compound  space group  method  result
YZn2AlSi  Imm2  DFT (PBEsol)  electron-phonon resistivity at 300 K 32.2 μΩ cm
LiYTe$_{2}$  P4/mmm  TPSS  heat of formation -1.32 eV per atom